Simulation summary

H atom loss from gaseous TaH2F2 to form TaHF2 was studied in r2SCAN-D4//ωB97X-D3(BJ) (remark: not checked against measurements; a ground state's spin is unsure), where its bond cleavage energy at 0 K equals 2.99 eV. Within r2SCAN+rVV10, the reaction (O)2Al(OiPr)* + H2O → (O)2Al(OH)* + iPrOH (co-reactant's ligand exchange; following O-H* + AlMe2(OiPr) → O-AlMe(OiPr)* + CH4 and then O-H* + O-AlMe(OiPr)* → (O)2Al(OiPr)* + CH4; the grafted Al is bonded to one Al, two O and one OH of the surface) on hydroxylated α-Al2O3(0001), with 15.3 bridging OH per nm² (1.37 nm² cell) (remark: not checked against measurements) is found to have a pre-reaction adsorption energy, negative when bound of -0.83 eV, an energy of the separated products relative to the separated reactants of 0.15 eV, a reaction energy ΔE, separated reactants → adsorbed products (before desorption) of -0.59 eV and a ΔE_des of the gaseous product of 0.74 eV. Within r2SCAN+rVV10, vacancy-compensated Al-doped HfO2 (monoclinic, P21/c) with 6.25% Al on cation sites and 1.56% vacancies on O sites (zero stress, one Hf30Al2O63 special quasirandom structure (SQS)) is found to have a monoclinic angle β of 99.3 degrees and a V per cation of 34.02 Å³. An In atom (bonded to 5 O at 2.09 to 2.31 Å) in InGaZnO4 in a low-density amorphous state at 4.75 g/cm³ (defect-free, melt-quenched sample 2) was studied in LAK on r2SCAN geometries (remark: such values missed their lab check, which had only other elements; a learned potential made the glass), where its nuclear quadrupole interaction constant C_Q(¹¹⁵In) equals -145 MHz. Bis(ethylcyclopentadienyl)ruthenium adsorbed on a full inhibitor layer of trimethoxy(propyl)silane (bound by Si(nPr)(OMe)3 + H* → SiC5H13O2* + CH4O; 2.5 per nm²), less one molecule per cell, on a-HfO2 (6.7 OH/nm²) (surface cell area 1.19 nm², p = 10 Pa) was studied in transition-state theory on r2SCAN+rVV10 (remark: not checked against measurements; one patch of a glass that a learned potential made; with estimated vibrations), where its log₁₀ of the equilibrium fractional surface coverage of the undissociated molecule at 250 °C, reactions excluded equals -5.4. Within RPBE//rev-vdW-DF2, Ru(Me-amd)2(CO)2 adsorbed on Ru(0001) precovered with 10.1 H per nm² (1.59 nm² cell, Me-amd: N,N'-dimethylacetamidinate) (remark: the same calculation in rev-vdW-DF2 missed its lab check on clean surfaces; the search may have missed a lower arrangement of the layer) is found to have an E_ads (negative if bound) of 0.58 eV and a shift in adsorption energy vs. the clean surface (positive if weaker) of 0.75 eV. Within ωB97X-D3(BJ), gaseous IrCp(PF3)⁺ (doublet, cation of: (cyclopentadienyl)(trifluorophosphine)iridium) is found to have a shortest centre–ligand Ir–C bond distance of 2.127 Å, a longest Ir–C distance from the central atom to a ligand of 2.254 Å, a distance between the iridium and phosphorus atoms of 2.211 Å and a Cp(centroid)–Ir–P angle of 131 degrees. Within PBEsol ΔSCF on r2SCAN+rVV10 geometries, a Cl atom (in Cl3Ge; bonded to Ge; one of 3 alike) of reacted GeCl4 (split into Cl3Ge (on Si) and Cl (on Si)) on H/Si(100)-(2×1) (1 ML, one H per dimer atom) (adsorbed at an areal density of 0.85/nm²) (remark: not checked against measurements; other products may be lower) is found to have a Cl 2p3/2 XPS chemical shift referenced to the Cl atom bonded to Ge in the free GeCl4 molecule of -2.87 eV. the reaction Rh(cod)(Cp)* → Rh(cyclo[CH2CH2CHCHCH2CHCHCH])(Cp)* + H* on Rh(111) precovered with 5.1 H per nm² (1.57 nm² cell, cod: 1,5-cyclooctadiene) was studied in RPBE//rev-vdW-DF2 (remark: any barrier to entering the layer is left out), where its transition-state energy relative to the gas-phase reactant equals 1.21 eV. Si-O bond breaking by HF2⁻(aq) in SiO2 modeled as a Si(OSiH3)F2-OSiH3 cluster (associative pathway, 3 additional explicit waters, etchant concentration 1 mol/L) was studied in LC-ωPBE-D3(BJ)/SMD//B3LYP-D4 (remark: this method missed its lab check; the change with temperature is unreliable), where its log₁₀(k_TST/s⁻¹) per bond (80 °C, [etchant] = 1 M) equals 6.1. the gas-phase reaction SiF2I2 → SiF2 + I2 was studied in PBE0-D3(BJ) (remark: not checked against measurements), where its ΔrH(298 K) equals 287.8 kJ/mol and its ΔrS at 298 K, 1 bar equals 154 J/(mol K). Mg/Mo co-doped rocksalt AlN with 25% Mg and 8.33% Mo on the cation sites (zero stress, one Al32Mg12Mo4N48 special quasirandom structure (SQS)) was studied in HSE06 on r2SCAN+rVV10 geometries (remark: this method missed its lab check), where its calculated energy band gap (counting any defect levels) equals 1.54 eV. Within PBEsol on r2SCAN geometries, one impact of a neutral 4 eV Xe atom on bare (111) face of Pt (θi = 45° from the normal, impact parameters b1 = 1.72 Å and b2 = 1.99 Å (both top-layer Pt), Ts = 0 K, at F_max on the projectile) (remark: not checked against measurements; one trajectory, not a mean) is found to have a potential energy referenced to the undisturbed surface and a distant projectile of 1.00 eV. Within r2SCAN+rVV10, the etch step (*O)3Zr(OH) + HCl(g) → (*O)3ZrCl + H2O(g) (HCl replacing OH; Zr in place of the reacting Si atom) on OH-terminated SiO2(101) (α-cristobalite, single silanols, 4.9 OH nm⁻²) (1.63 nm² slab model) is found to have an energy of the highest occupied state of the initial slab, referenced to vacuum of -8.20 eV, a vacuum-aligned LUMO level of the starting slab of -1.87 eV, an E_HOMO of the reacted slab (E_vac = 0, any gas product removed) of -8.27 eV and an E_LUMO of the reacted slab (E_vac = 0, any gas product removed) of -2.16 eV. Within RPBE//rev-vdW-DF2, the Al/Ir-terminated IrAl(110) surface with adsorbed Ir(CH3NC(CH3)NCH2) (remark: the same calculation in rev-vdW-DF2 missed its lab check) is found to have a reaction energy to form it from solid iridium and gaseous CH4, NH3 and H2 of 6.83 eV. the gas-phase reaction Mn(EtCp)2 → Mn(EtCp) + EtCp was studied in r2SCAN-D4//PBE0-D3(BJ) (remark: not checked against measurements; the functionals disagree widely; a ground state's spin is unsure), where its bond dissociation enthalpy at 298 K equals 290.9 kJ/mol. Within LAK on r2SCAN geometries, an O atom (bonded to 3 Ga; 2.88 Å from the defect) at interstitial H (charge -1; as H on metal; nearest metals Ga at 1.5 Å, Ga at 3.0 Å, Ga at 3.1 Å, Ga at 3.1 Å and Ga at 3.2 Å) in amorphous-phase Ga2O3 (remark: such values missed their lab check; a learned potential made the glass; usually not the lowest form at this charge) is found to have a C_Q(¹⁷O) of 6.27 MHz. Within HISS, the carbon-vacancy pair (C_Ge–V_Ge) in diamond-cubic germanium in Fd-3m, cubic (μ_tot(q = -1) = 1 μB, μ_tot(q = -2) = 2 μB) (remark: the spin is unsure; this method missed its lab check) is found to have a (-1/-2) CTL above the VBM of 0.57 eV and a (-1/-2) CTL below the CBM of 0.50 eV. Within rev-vdW-DF2//r2SCAN+rVV10, Mo(C6H6)2 on the diamond (100) (2×1) reconstructed surface with each dimer atom capped by one H (non-dissociative adsorption, θ = 0.99 nm⁻²) (remark: not checked against measurements) is found to have an adsorption energy E_ads (negative = exothermic) of -0.42 eV. The vacancy-vacancy pair (V_O–V_O) in bixbyite indium(III) oxide in Ia-3, cubic (total spin moment of 1 μB in the +3 charge state and 0 μB in the +2 charge state, with a metastable structure in the +3 charge state) was studied in HISS (remark: one charge is never the lowest (negative U); the pair isn't bound at some charges; the host also self-traps holes; such values missed their lab check), where its luminescence band width at 0 K for capture of a hole by the defect with charge +2 equals 0.41 eV. Within HISS, a silver substitutional on silicon (Ag_Si) in 4H-silicon carbide (at a hexagonal (h) Si lattice site, total spin moment 2 μB in the -1 charge state and 1 μB in the -2 charge state) (remark: the spin is unsure; such values missed their lab check) is found to have a vertical emission energy for radiative capture of an electron by the defect in charge state -1 of 1.07 eV, a vertical optical transition energy for electron ionization at q = -2 of 1.69 eV, a vertical emission energy for radiative capture of a hole by the defect in charge state -2 of 2.00 eV and a vertical absorption energy for exciting a valence band electron to the defect at charge -1 of 2.61 eV. The 13 non-hydroxyl O atoms (those within 4 Å of the defect) at interstitial H (charge +1; as a hydroxyl; nearest metals Ga at 2.2 Å, Ga at 2.5 Å, Ga at 2.7 Å, In at 2.8 Å and Ga at 3.3 Å) in amorphous phase of In-Ga-Zn-O with 2:2:1 cation stoichiometry was studied in r2SCAN (remark: not checked against measurements; a learned potential made the glass; without the cell's charged background, about 0.2 eV higher per unit of positive charge), where its mean initial-state O 1s core-level shift (CLS) in binding energy vs. the same atoms without the defect equals 0.11 eV. a two-atom system of uncharged Ti and Ge in free space (lowest-lying state found, central collision (b = 0), energy in the centre-of-mass frame) was studied in scalar-relativistic CCSD(T) (remark: not checked against measurements), where its apsis of the collision at 1 eV equals 1.832 Å, its apsis of the collision at 3 eV equals 1.718 Å, its apsis of the collision at 10 eV equals 1.517 Å, its apsis of the collision at 100 eV equals 1.006 Å, its apsis of the collision at 300 eV equals 0.758 Å and its apsis of the collision at 1000 eV equals 0.530 Å. Within r2SCAN, a single oxygen vacancy near the interface between (100)-oriented orthorhombic Hf0.5Zr0.5O2 and the amorphous SiO2 beneath it (3.0 Å into the amorphous SiO2 from interface 1, at a site bonded to 2 Si, Fermi level at the VBM of orthorhombic Hf0.5Zr0.5O2, against O2 molecules) (remark: one site in one model; not checked against measurements) is found to have an E_form(q = +2) of 2.52 eV, an E_form(q = +1) of 4.41 eV and an E_form(q = 0) of 5.63 eV. the gas-phase EI fragmentation ZnH(NH2) + e⁻ → [Zn(NH2)]⁺ + H + 2e⁻ was studied in r2SCAN-D4//ωB97X-D3(BJ) (remark: not checked against measurements), where its thermochemical onset at 0 K equals 11.54 eV. the solution-phase process Si(CH3)3(OSi(OH)3) + NH3 → Si(CH3)3(NH2) + Si(OH)4 (solvent: water) (non-ionized species at 1 mol·L⁻¹ in pure water, solvent not modeled explicitly) was studied in PBE0-D3(BJ)/SMD//B3LYP-D4 (remark: checked against only a few measurements), where its G(products) − G(reactants) at 25 °C equals 55.5 kJ/mol. A freestanding (001) thin film (t = 0.84 nm) of NiSi (nickel monosilicide) in Pnma, orthorhombic (12-atomic-layer slab, both surfaces Si-terminated, unrelaxed spacing of 0.59 Å to the subsurface Ni layer, T = 300 K, transport along [100]) was studied in RPBE on rescaled r2SCAN geometries (remark: not checked against measurements; a slightly lower magnetic state may exist), where its conductance per unit width in the ballistic limit equals 5.59 G₀/nm, its area-specific ballistic conductance G_bal/A equals 0.510 ×10¹⁵ S/m², its ballistic conductance per area normalized to the bulk value equals 0.800 and its σ/σ_bulk (same constant τ) equals 0.407. Within r2SCAN+rVV10, one Hf atom on free-standing monolayer 1H-WS2 with two neighbouring S vacancies in the upper face (where it lands from above) (remark: this method missed its lab check) is found to have a height relative to the layer mid-plane (negative below) of 1.99 Å. Y,Nb co-doped antipolar orthorhombic Pbca Hf0.5Zr0.5O2 with 12.5% Y and 12.5% Nb on the cation sites (zero stress, one Hf12Zr12Y4Nb4O64 special quasirandom structure (SQS)) was studied in r2SCAN+rVV10, where its V per cation equals 33.56 Å³. Within r2SCAN on r2SCAN+rVV10 geometries, a C atom (bonded to O and Cr, and to 2 Ru and Al of the surface; one of 4 alike) of intact adsorbed Cr(CO)6 on bare RuAl(110) (coverage 1.00 per nm²) (remark: at best metastable, as a reacted form is lower) is found to have an atoms-in-molecules (AIM) charge on C in the ground state of 0.26 e, a Bader charge of C with the core hole (hole charge included) of -0.37 e and a gain in QTAIM electron population of the adsorbate due to the core hole (exaggerates the charge transfer) of 1.05. Within r2SCAN, 1.56 at.% Bi-substituted Ge (Fd-3m, impurity density 6.8×10²⁰ cm⁻³) (ordered neutral dopants, r2SCAN lattice parameters of the pristine host, site symmetry -43m) (remark: not checked against measurements) is found to have a mean radius R1 of the first coordination shell of Bi of 2.692 Å, a distance of Bi from the ideal lattice position of 0.00 Å and an average nearest-neighbor distance of the replaced atom in the undoped crystal of 2.458 Å. Within r2SCAN-D4//ωB97X-D3(BJ), the gas-phase ion-pair formation e⁻ + Ru(EtCp)Me(CO)2 → Ru(EtCp)(CO)2⁺ (rearranged) + CH3⁻ + e⁻ (remark: not checked against measurements) is found to have a thermochemical onset at 0 K of 9.07 eV.